{"formula": "chalcopyrite CdSnP₂", "xc": "PET-OMAD-S (machine-learned potential)", "second-order elastic constant C44 [GPa]": 41.15, "νH": 0.286, "aggregate compressional wave velocity VP [km s⁻¹]": 4.559, "transverse elastic wave velocity in the polycrystal [km s⁻¹]": 2.494, "ΘD (elastic) [K]": 283.0, "experiment": "Debye temperature = 264 K (chalcopyrite)"}
{"formula": "HgY", "sg": "No. 221", "xc": "LDA", "second-order elastic constant C44 [GPa]": 40.70, "νH": 0.345, "aggregate compressional wave velocity VP [km s⁻¹]": 3.422, "transverse elastic wave velocity in the polycrystal [km s⁻¹]": 1.665, "ΘD (elastic) [K]": 193.5}
{"formula": "HgZn₃S₂Te₂", "sg": "No. 156", "xc": "Stillinger-Weber (force field)", "second-order elastic constant C44 [GPa]": 24.56}
{"formula": "Pd", "xc": "WC", "second-order elastic constant C44 [GPa]": 83.17, "experiment": "C44 = 71.7 GPa (fcc, 298 K)"}
{"formula": "GaAlSb₂", "sg": "No. 156", "xc": "PET-MAD-S 1.6 (machine-learned potential)", "second-order elastic constant C44 [GPa]": 23.71, "νH": 0.258, "theoretical Vickers hardness (Hv, empirical model) [GPa]": 4.417, "aggregate compressional wave velocity VP [km s⁻¹]": 4.306, "transverse elastic wave velocity in the polycrystal [km s⁻¹]": 2.461, "ΘD (elastic) [K]": 264.2, "experiment": "Al0.5Ga0.5Sb (alloy, F-43m): Knoop hardness = 335 kgf/mm² (polycrystal)"}
{"formula": "B2 TiRu", "sg": "No. 221", "xc": "PBE", "second-order elastic constant C44 [GPa]": 87.86}
{"formula": "Rb₂AuInI₆", "sg": "No. 123", "xc": "PET-OMat-S (machine-learned potential)", "second-order elastic constant C44 [GPa]": 5.52}
{"formula": "TaCrMo₄N₆", "sg": "No. 156", "xc": "PET-OMat-S (machine-learned potential)", "second-order elastic constant C44 [GPa]": 254.9, "νH": 0.248, "aggregate compressional wave velocity VP [km s⁻¹]": 7.670, "transverse elastic wave velocity in the polycrystal [km s⁻¹]": 4.441, "ΘD (elastic) [K]": 682.0}
{"formula": "In₂GaN₃", "sg": "No. 139", "xc": "PET-OMat-S (machine-learned potential)", "second-order elastic constant C44 [GPa]": 128.6, "νH": 0.258, "aggregate compressional wave velocity VP [km s⁻¹]": 6.154, "transverse elastic wave velocity in the polycrystal [km s⁻¹]": 3.514, "ΘD (elastic) [K]": 506.3}
{"formula": "CsBiO₂", "sg": "No. 166", "xc": "MACE-MPA-0 (machine-learned potential)", "second-order elastic constant C44 [GPa]": 23.34, "νH": 0.279, "aggregate compressional wave velocity VP [km s⁻¹]": 3.667, "transverse elastic wave velocity in the polycrystal [km s⁻¹]": 2.029, "ΘD (elastic) [K]": 245.3}
{"formula": "Sc₅Y₂N₇", "sg": "No. 166", "xc": "PET-MAD-S 1.6 (machine-learned potential)", "second-order elastic constant C44 [GPa]": 149.3, "νH": 0.170, "aggregate compressional wave velocity VP [km s⁻¹]": 8.732, "transverse elastic wave velocity in the polycrystal [km s⁻¹]": 5.505, "ΘD (elastic) [K]": 783.1}
{"formula": "RhCo₂Ag", "sg": "No. 156", "xc": "PET-OMat-S (machine-learned potential)", "second-order elastic constant C44 [GPa]": 45.58, "νH": 0.322, "aggregate compressional wave velocity VP [km s⁻¹]": 4.939, "transverse elastic wave velocity in the polycrystal [km s⁻¹]": 2.531, "ΘD (elastic) [K]": 354.1}